## Tl<sub>4</sub>Se<sub>5</sub>Te (space group I4/m, no. 87)
r2SCAN results
density: 7.940 g/cm3
mean NN distance: 2.924 Å
cell parameter a: 9.681 Å
unit cell dimension c: 5.980 Å
average distance from the Se site to its first coordination shell: 2.897 Å

## CaNiGe2 (space group Cmcm)
PBEsol results
Debye temperature Θ<sub>D</sub> from the average sound velocity: 338.8 K

## CaMn2P2 (space group I4/mmm), spins alternating (001) planes
SOGGA11 results
net spin moment: 0.0 Bohr magnetons per atom

## K<sub>5</sub>CuAs<sub>2</sub> (space group R-3m, no. 166)
GAM results
ΔE<sub>f</sub>: -0.1 eV per atom

## Sr<sub>3</sub>PSb (space group Pmmn, no. 59)
PBEsol+D3(BJ) results
median energy of optical transitions: 2.933 eV

## SnGeO4 (space group Cmmm), -1.2% biaxial strain in the (100) plane
CHGNet 0.3.0+D3(BJ) (machine-learned potential) results
ΔE vs. the undeformed cell: 4.124 meV/atom
⟨σ<sub>∥</sub>⟩ (tension positive): -5.267 GPa

## C12H12N2S2 (space group P-1)
HSE06+D3 results
calculated band gap: 3.5 eV

## TiPtGe (space group P4/nmm, no. 129), +2.25% biaxial strain in the (001) plane
WC results
calculated band gap: 0.0 eV

## Mo4RhPt (space group F-43m)
r2SCAN results
V/N: 16 Å³/atom

## SnS<sub>2</sub>, ultrathin sheet, +1.2% biaxial strain in its plane
r2SCAN results
electron affinity χ: 5.2 eV

## TiAg<sub>2</sub>Al (space group P4/mmm, no. 123)
HISS results
remark: without LO-TO splitting
highest phonon wavenumber at q = 0 (without LO–TO splitting): 237 cm-1

## WMoSe<sub>4</sub> (space group Amm2, no. 38)
r2SCAN+D3(BJ) results
V/N: 21 Å³/atom

## Sc3CoAl (space group P63/mmc)
PBEsol results
ΔE<sub>f</sub>: -0.3 eV per atom

## TiRuNi2Ge2 (space group P4mm)
r2SCAN results
calculated band gap: 0.0 eV

## MnPt<sub>3</sub>Ni<sub>12</sub> (space group P4/mmm, no. 123)
r2SCAN results
ΔE<sub>f</sub>: -0.1 eV per atom

## Rb2Ag2HfTe4 (space group C2/m), -1% biaxial strain in the (001) plane
r2SCAN results
ΔE vs. the undeformed cell: 1.391 meV/atom
⟨σ<sub>∥</sub>⟩ (tension positive): -0.674 GPa